| compound | case | theory | remark | ε(+2/+1) − E$_{VBM}$ of bixbyite In$_{2}$O$_{3}$ [eV] | ε(+1/0) − E$_{VBM}$ of bixbyite In$_{2}$O$_{3}$ [eV] |
|---|---|---|---|---|---|
| O vacancy with 2 N in place of 2 O beside it near the interface of amorphous Al2O3 on bixbyite In2O3(001) | a-Al$_{2}$O$_{3}$ side of interface 1, d = 0.1 Å | HISS | one site in one model; a metastable level in HSE06; includes a wider rearrangement of the stack; the same calculation in HSE06 missed its lab check | 2.25 | 2.16 |